Pt2NiCd (C2/m); PBE; density of states N(E) averaged over approximately E_F ± 0.2 eV: 1.075 states/eV per atom; ⟨v_F⟩: 3.027 10⁵ m/s